Calculated properties

Measurements on unstrained Nb3Sn (A15, Pm-3n) find a band gap of 0 eV (a metal, no gap). Calculations on A15 Nb3Sn ((001)-plane biaxial strain: +0.5%) with DFT (PBEsol) yield a computed bandgap of 0.0 eV.